Calculated properties

rev-vdW-DF2 run on reaction MoO2(acac)2(g) + 2 Si2H6(g) → Mo(s) + 2 CH3C(O)CHCCH2(g) + 4 SiO(g) + 7 H2(g), acac: acetylacetonate (remark: this method missed its lab check, putting depositions too far uphill) finished: electronic reaction energy ΔEr = 9.28 eV, Gibbs free energy of reaction at 200 °C and 1 bar partial pressure of each gas = 1.84 eV, Gibbs free energy of reaction at 300 °C and 1 bar partial pressure of each gas = 0.47 eV, Gibbs free energy of reaction at 400 °C and 1 bar partial pressure of each gas = -0.91 eV
r2SCAN+rVV10//rev-vdW-DF2 run on reaction Ir(C2H4)2Cp(g) + 9/16 N2H4(g) → Ir(s) + 7/8 CpH(g) + 7/4 C2H4(g) + 9/8 HCN(g) + 15/16 H2(g) (remark: this method missed its lab check, putting depositions too far uphill) finished: electronic reaction energy ΔEr = 1.44 eV, Gibbs free energy of reaction at 200 °C and 1 bar partial pressure of each gas = -1.23 eV, Gibbs free energy of reaction at 300 °C and 1 bar partial pressure of each gas = -1.70 eV, Gibbs free energy of reaction at 400 °C and 1 bar partial pressure of each gas = -2.17 eV
rev-vdW-DF2 run on 5 Ti(CH3CH(CH3)O)4 + 6 Si2Cl6 → Ti5Si3 + 9 SiCl4 + 20 CH3C(CH3)O + 10 H2 (Ti5Si3 solid, all other species gaseous) (remark: this method missed its lab check, putting depositions too far uphill) finished: electronic reaction energy ΔEr = 29.40 eV, Gibbs free energy of reaction at 200 °C and 1 bar partial pressure of each gas = 5.51 eV, Gibbs free energy of reaction at 300 °C and 1 bar partial pressure of each gas = 1.31 eV, Gibbs free energy of reaction at 400 °C and 1 bar partial pressure of each gas = -2.87 eV
RPBE//rev-vdW-DF2 run on reaction Ni(iPr-amd)2(g) + Al(CH3)3(g) + 1/2 H2(g) → NiAl(s) + 2 CH3CH(CH3)NC(CH3)NC(CH3)CH3(g) + 3 CH4(g), iPr-amd: N,N'-diisopropylacetamidinate (remark: this method missed its lab check, putting depositions too far uphill) finished: electronic reaction energy ΔEr = -3.29 eV, Gibbs free energy of reaction at 200 °C and 1 bar partial pressure of each gas = -5.05 eV, Gibbs free energy of reaction at 300 °C and 1 bar partial pressure of each gas = -5.41 eV, Gibbs free energy of reaction at 400 °C and 1 bar partial pressure of each gas = -5.75 eV
r2SCAN+rVV10//rev-vdW-DF2 run on the reaction Ni(acac)2(g) + 3/2 HCHO(g) → Ni(s) + 3 C2H2(g) + 11/2 CO(g) + 11/2 H2(g), acac: acetylacetonate (remark: this method missed its lab check, putting depositions too far uphill) finished: electronic reaction energy ΔEr = 15.29 eV, Gibbs free energy of reaction at 200 °C and 1 bar partial pressure of each gas = 5.67 eV, Gibbs free energy of reaction at 300 °C and 1 bar partial pressure of each gas = 4.01 eV, Gibbs free energy of reaction at 400 °C and 1 bar partial pressure of each gas = 2.34 eV
optB88-vdW//rev-vdW-DF2 run on reaction Co(acac)2(g) + Si2H6(g) → CoSi2(s) + 6/5 CH2CCCCH2(g) + 4 CO(g) + 38/5 H2(g), acac: acetylacetonate (remark: this method missed its lab check, putting depositions too far uphill) finished: electronic reaction energy ΔEr = 8.80 eV, Gibbs free energy of reaction at 200 °C and 1 bar partial pressure of each gas = 0.25 eV, Gibbs free energy of reaction at 300 °C and 1 bar partial pressure of each gas = -1.22 eV, Gibbs free energy of reaction at 400 °C and 1 bar partial pressure of each gas = -2.70 eV
rev-vdW-DF2 run on reaction 26 TiSi(s) + Ti(N(CH3)2)3Cp(g) → 13 TiSi2(s) + 11 TiC(s) + 3 TiN(s) + 23/2 H2(g) (remark: this method missed its lab check, putting depositions too far uphill) finished: electronic reaction energy ΔEr = -9.34 eV, Gibbs free energy of reaction at 200 °C and 1 bar partial pressure of each gas = -17.86 eV, Gibbs free energy of reaction at 300 °C and 1 bar partial pressure of each gas = -19.06 eV, Gibbs free energy of reaction at 400 °C and 1 bar partial pressure of each gas = -20.28 eV
rev-vdW-DF2 run on reaction WH2Cp2(g) + 10 H2O2(g) → W(s) + 10 CO2(g) + 16 H2(g) (remark: this method missed its lab check, putting depositions too far uphill) finished: electronic reaction energy ΔEr = -26.75 eV, Gibbs free energy of reaction at 200 °C and 1 bar partial pressure of each gas = -37.98 eV, Gibbs free energy of reaction at 300 °C and 1 bar partial pressure of each gas = -39.73 eV, Gibbs free energy of reaction at 400 °C and 1 bar partial pressure of each gas = -41.51 eV
RPBE//rev-vdW-DF2 run on reaction Hf(N(CH3)2)4(g) + 1/2 Si2H6(g) → HfSi(s) + 4 CH3NCH2(g) + 7/2 H2(g) (remark: this method missed its lab check, putting depositions too far uphill) finished: electronic reaction energy ΔEr = 4.12 eV, Gibbs free energy of reaction at 200 °C and 1 bar partial pressure of each gas = -0.36 eV, Gibbs free energy of reaction at 300 °C and 1 bar partial pressure of each gas = -1.15 eV, Gibbs free energy of reaction at 400 °C and 1 bar partial pressure of each gas = -1.94 eV
optB88-vdW//rev-vdW-DF2 run on reaction ZrCpCl3(g) + Si2H6(g) → ZrSi2(s) + CpH(g) + H2(g) + 3 HCl(g) (remark: this method missed its lab check, putting depositions too far uphill) finished: electronic reaction energy ΔEr = 3.58 eV, Gibbs free energy of reaction at 200 °C and 1 bar partial pressure of each gas = 1.90 eV, Gibbs free energy of reaction at 300 °C and 1 bar partial pressure of each gas = 1.57 eV, Gibbs free energy of reaction at 400 °C and 1 bar partial pressure of each gas = 1.24 eV
r2SCAN+rVV10//rev-vdW-DF2 run on 5 Mo(CO)6(g) + Si3H8(g) → Mo5Si3(s) + 30 CO(g) + 4 H2(g) (remark: this method missed its lab check, putting depositions too far uphill) finished: electronic reaction energy ΔEr = 22.28 eV, Gibbs free energy of reaction at 200 °C and 1 bar partial pressure of each gas = 2.06 eV, Gibbs free energy of reaction at 300 °C and 1 bar partial pressure of each gas = -1.78 eV, Gibbs free energy of reaction at 400 °C and 1 bar partial pressure of each gas = -5.56 eV
optB88-vdW//rev-vdW-DF2 run on reaction MoOCl4(g) + 3 SiH3N(CH3)2(g) → MoSi2(s) + SiCl4(g) + 3 CH3NCH2(g) + 5 H2(g) + H2O(g) (remark: this method missed its lab check, putting depositions too far uphill) finished: electronic reaction energy ΔEr = 0.93 eV, Gibbs free energy of reaction at 200 °C and 1 bar partial pressure of each gas = -2.97 eV, Gibbs free energy of reaction at 300 °C and 1 bar partial pressure of each gas = -3.68 eV, Gibbs free energy of reaction at 400 °C and 1 bar partial pressure of each gas = -4.39 eV
optB88-vdW//rev-vdW-DF2 run on the reaction 2 Al(CH3CH(CH2)CH3)3(g) + Cu(acac)2(g) → CuAl2(s) + 3/2 CH3CHCHC(CH3)O(g) + 6 CH3C(CH2)CH3(g) + 5/2 CO(g) + 4 H2(g), acac: acetylacetonate (remark: this method missed its lab check, putting depositions too far uphill) finished: electronic reaction energy ΔEr = 6.97 eV, Gibbs free energy of reaction at 200 °C and 1 bar partial pressure of each gas = -2.21 eV, Gibbs free energy of reaction at 300 °C and 1 bar partial pressure of each gas = -3.85 eV, Gibbs free energy of reaction at 400 °C and 1 bar partial pressure of each gas = -5.50 eV
optB88-vdW//rev-vdW-DF2 run on reaction Cu(hfac)2(g) → Cu(s) + 11/2 C(s) + 5/2 CF4(g) + 2 CO2(g) + 2 HF(g), hfac: hexafluoroacetylacetonate (remark: this method missed its lab check, putting depositions too far uphill) finished: electronic reaction energy ΔEr = -4.75 eV, Gibbs free energy of reaction at 200 °C and 1 bar partial pressure of each gas = -8.67 eV, Gibbs free energy of reaction at 300 °C and 1 bar partial pressure of each gas = -9.42 eV, Gibbs free energy of reaction at 400 °C and 1 bar partial pressure of each gas = -10.16 eV
optB88-vdW//rev-vdW-DF2 run on the reaction Pt(CH3)2(cod)(g) + 45/2 O3(g) → Pt(s) + 10 CO2(g) + 13/2 H2(g) + 45/2 O2(g) + 5/2 H2O(g), cod: 1,5-cyclooctadiene (remark: this method missed its lab check, putting depositions too far uphill) finished: electronic reaction energy ΔEr = -75.50 eV, Gibbs free energy of reaction at 200 °C and 1 bar partial pressure of each gas = -88.15 eV, Gibbs free energy of reaction at 300 °C and 1 bar partial pressure of each gas = -90.63 eV, Gibbs free energy of reaction at 400 °C and 1 bar partial pressure of each gas = -93.07 eV
r2SCAN+rVV10//rev-vdW-DF2 run on the reaction 2 Ru(Me-amd)2(CO)2(g) + 6 SiH3Cl(g) → Ru2Si3(s) + 4 CH3NCCH2(g) + 3 SiCl2(g) + 4 HCN(g) + 4 CO(g) + 15 H2(g), Me-amd: N,N'-dimethylacetamidinate (remark: this method missed its lab check, putting depositions too far uphill) finished: electronic reaction energy ΔEr = 20.87 eV, Gibbs free energy of reaction at 200 °C and 1 bar partial pressure of each gas = 3.90 eV, Gibbs free energy of reaction at 300 °C and 1 bar partial pressure of each gas = 0.91 eV, Gibbs free energy of reaction at 400 °C and 1 bar partial pressure of each gas = -2.10 eV
r2SCAN+rVV10//rev-vdW-DF2 run on reaction 5 ZrSi2(s) + Zr(N(CH3)2)4(g) → 2 ZrSi(s) + 8 SiC(s) + 4 ZrN(s) + 12 H2(g) (remark: this method missed its lab check, putting depositions too far uphill) finished: electronic reaction energy ΔEr = -8.51 eV, Gibbs free energy of reaction at 200 °C and 1 bar partial pressure of each gas = -16.27 eV, Gibbs free energy of reaction at 300 °C and 1 bar partial pressure of each gas = -17.33 eV, Gibbs free energy of reaction at 400 °C and 1 bar partial pressure of each gas = -18.43 eV
rev-vdW-DF2 run on reaction Cu(acac)2(g) + 15 H2O2(g) → Cu(s) + 2 CH2CO(g) + 6 CO2(g) + 20 H2O(g), acac: acetylacetonate (remark: this method missed its lab check, putting depositions too far uphill) finished: electronic reaction energy ΔEr = -43.85 eV, Gibbs free energy of reaction at 200 °C and 1 bar partial pressure of each gas = -52.45 eV, Gibbs free energy of reaction at 300 °C and 1 bar partial pressure of each gas = -54.12 eV, Gibbs free energy of reaction at 400 °C and 1 bar partial pressure of each gas = -55.75 eV
r2SCAN+rVV10//rev-vdW-DF2 run on reaction of one Ti(C6H6)2, one SiCl4 and 2 H2, all in the gas phase, to give one solid TiSi plus 2 gaseous C6H6 and 4 gaseous HCl (remark: this method missed its lab check, putting depositions too far uphill) finished: electronic reaction energy ΔEr = 1.72 eV, Gibbs free energy of reaction at 200 °C and 1 bar partial pressure of each gas = 0.30 eV, Gibbs free energy of reaction at 300 °C and 1 bar partial pressure of each gas = 0.01 eV, Gibbs free energy of reaction at 400 °C and 1 bar partial pressure of each gas = -0.29 eV
RPBE//rev-vdW-DF2 run on reaction 8/3 CoAl(s) + Co(tmeda)Cl2(g) → 2/3 AlCl3(s) + 2 AlN(s) + 11/3 Co(s) + 2 C(s) + 4 CH4(g), tmeda: tetramethylethylenediamine (remark: this method missed its lab check, putting depositions too far uphill) finished: electronic reaction energy ΔEr = -6.34 eV, Gibbs free energy of reaction at 200 °C and 1 bar partial pressure of each gas = -8.43 eV, Gibbs free energy of reaction at 300 °C and 1 bar partial pressure of each gas = -8.78 eV, Gibbs free energy of reaction at 400 °C and 1 bar partial pressure of each gas = -9.12 eV
r2SCAN+rVV10//rev-vdW-DF2 run on the reaction 9/2 [Cu(iPr-amd)]2(g) + 9 [Al(CH3)2Cl]2(g) → Cu9Al4(s) + 9 Al(iPr-amd)Cl2(g) + 5 Al(CH3)3(g) + 21 CH3(g), iPr-amd: N,N'-diisopropylacetamidinate (remark: this method missed its lab check, putting depositions too far uphill) finished: electronic reaction energy ΔEr = 24.12 eV, Gibbs free energy of reaction at 200 °C and 1 bar partial pressure of each gas = 5.97 eV, Gibbs free energy of reaction at 300 °C and 1 bar partial pressure of each gas = 2.66 eV, Gibbs free energy of reaction at 400 °C and 1 bar partial pressure of each gas = -0.61 eV
rev-vdW-DF2 run on reaction ZrCl4(g) + 13/6 [AlCl3]2(g) + 13/2 H2(g) → ZrAl3(s) + 4/3 AlCl3(g) + 13 HCl(g) (remark: this method missed its lab check, putting depositions too far uphill) finished: electronic reaction energy ΔEr = 15.26 eV, Gibbs free energy of reaction at 200 °C and 1 bar partial pressure of each gas = 11.93 eV, Gibbs free energy of reaction at 300 °C and 1 bar partial pressure of each gas = 11.25 eV, Gibbs free energy of reaction at 400 °C and 1 bar partial pressure of each gas = 10.58 eV
r2SCAN+rVV10//rev-vdW-DF2 run on reaction TiF4(g) + 7/3 (CH3)2NNH2(g) → TiN(s) + 7/3 CH3NCH2(g) + 1/6 N2(g) + NH3(g) + 4 HF(g) (remark: this method missed its lab check, putting depositions too far uphill) finished: electronic reaction energy ΔEr = 2.59 eV, Gibbs free energy of reaction at 200 °C and 1 bar partial pressure of each gas = -0.63 eV, Gibbs free energy of reaction at 300 °C and 1 bar partial pressure of each gas = -1.22 eV, Gibbs free energy of reaction at 400 °C and 1 bar partial pressure of each gas = -1.81 eV
optB88-vdW//rev-vdW-DF2 run on Ti(N(CH3)2)4(g) + 2SiH4(g) = TiSi2(s) + 2HN(CH3)2(g) + 2CH3NCH2(g) + 4H2(g) (remark: this method missed its lab check, putting depositions too far uphill) finished: electronic reaction energy ΔEr = 2.71 eV, Gibbs free energy of reaction at 200 °C and 1 bar partial pressure of each gas = -0.60 eV, Gibbs free energy of reaction at 300 °C and 1 bar partial pressure of each gas = -1.23 eV, Gibbs free energy of reaction at 400 °C and 1 bar partial pressure of each gas = -1.87 eV
rev-vdW-DF2 run on reaction Ni(iPr-amd)2(g) + SiH4(g) → NiSi(s) + 2 CH3CH(CH3)NCHCH3(g) + 4/3 CH3CCH(g) + 2 HCN(g) + 13/3 H2(g), iPr-amd: N,N'-diisopropylacetamidinate (remark: this method missed its lab check, putting depositions too far uphill) finished: electronic reaction energy ΔEr = 5.71 eV, Gibbs free energy of reaction at 200 °C and 1 bar partial pressure of each gas = -0.87 eV, Gibbs free energy of reaction at 300 °C and 1 bar partial pressure of each gas = -2.03 eV, Gibbs free energy of reaction at 400 °C and 1 bar partial pressure of each gas = -3.19 eV
optB88-vdW//rev-vdW-DF2 run on reaction 1/2 [NiCl2]2(g) + 6 SiH3Cl(g) → NiSi2(s) + 4 SiH2Cl2(g) + 5 H2(g) (remark: this method missed its lab check, putting depositions too far uphill) finished: electronic reaction energy ΔEr = -3.73 eV, Gibbs free energy of reaction at 200 °C and 1 bar partial pressure of each gas = -4.76 eV, Gibbs free energy of reaction at 300 °C and 1 bar partial pressure of each gas = -4.95 eV, Gibbs free energy of reaction at 400 °C and 1 bar partial pressure of each gas = -5.14 eV
rev-vdW-DF2 run on the reaction Sc(Me-amd)Cp2(g) + 1/2 Si2H6(g) → ScSi(s) + 5/2 CpH(g) + 3/2 HCN(g) + 11/4 H2(g) + 1/4 N2(g), Me-amd: N,N'-dimethylacetamidinate (remark: this method missed its lab check, putting depositions too far uphill) finished: electronic reaction energy ΔEr = 5.80 eV, Gibbs free energy of reaction at 200 °C and 1 bar partial pressure of each gas = 1.66 eV, Gibbs free energy of reaction at 300 °C and 1 bar partial pressure of each gas = 0.93 eV, Gibbs free energy of reaction at 400 °C and 1 bar partial pressure of each gas = 0.19 eV
r2SCAN+rVV10//rev-vdW-DF2 run on the reaction 3 Pt(s) + Zn(C2H5)2(g) → Pt3Zn(s) + 3/2 C(s) + 5/2 CH4(g) (remark: this method missed its lab check, putting depositions too far uphill) finished: electronic reaction energy ΔEr = -3.92 eV, Gibbs free energy of reaction at 200 °C and 1 bar partial pressure of each gas = -4.68 eV, Gibbs free energy of reaction at 300 °C and 1 bar partial pressure of each gas = -4.82 eV, Gibbs free energy of reaction at 400 °C and 1 bar partial pressure of each gas = -4.96 eV
RPBE//rev-vdW-DF2 run on reaction Co(iPr-amd)2(g) + CH3OH(g) → Co(s) + 2 HiPr-amd(g) + HCHO(g), HiPr-amd: N,N'-diisopropylacetamidine, iPr-amd: N,N'-diisopropylacetamidinate (remark: this method missed its lab check, putting depositions too far uphill) finished: electronic reaction energy ΔEr = -0.86 eV, Gibbs free energy of reaction at 200 °C and 1 bar partial pressure of each gas = -1.86 eV, Gibbs free energy of reaction at 300 °C and 1 bar partial pressure of each gas = -2.05 eV, Gibbs free energy of reaction at 400 °C and 1 bar partial pressure of each gas = -2.24 eV
RPBE//rev-vdW-DF2 run on reaction 3 HfN(s) + (CH3)3CNH2(g) → Hf3N4(s) + 5/4 C(s) + 11/4 CH4(g) (remark: not checked against measurements) finished: electronic reaction energy ΔEr = -1.28 eV, Gibbs free energy of reaction at 200 °C and 1 bar partial pressure of each gas = -2.48 eV, Gibbs free energy of reaction at 300 °C and 1 bar partial pressure of each gas = -2.68 eV, Gibbs free energy of reaction at 400 °C and 1 bar partial pressure of each gas = -2.87 eV
r2SCAN+rVV10//rev-vdW-DF2 run on reaction 5 W(s) + W(CH3)6(g) → 6 WC(s) + 9 H2(g) (remark: this method missed its lab check, putting depositions too far uphill) finished: electronic reaction energy ΔEr = -2.99 eV, Gibbs free energy of reaction at 200 °C and 1 bar partial pressure of each gas = -8.71 eV, Gibbs free energy of reaction at 300 °C and 1 bar partial pressure of each gas = -9.55 eV, Gibbs free energy of reaction at 400 °C and 1 bar partial pressure of each gas = -10.39 eV
RPBE//rev-vdW-DF2 run on reaction Ru(acac)2(CO)2(g) + 11 CH3CH2OH(g) → Ru(s) + 11 CH3CHO(g) + 6 C2H4(g) + 6 H2O(g), acac: acetylacetonate (remark: this method missed its lab check, putting depositions too far uphill) finished: electronic reaction energy ΔEr = 6.60 eV, Gibbs free energy of reaction at 200 °C and 1 bar partial pressure of each gas = -3.35 eV, Gibbs free energy of reaction at 300 °C and 1 bar partial pressure of each gas = -5.12 eV, Gibbs free energy of reaction at 400 °C and 1 bar partial pressure of each gas = -6.87 eV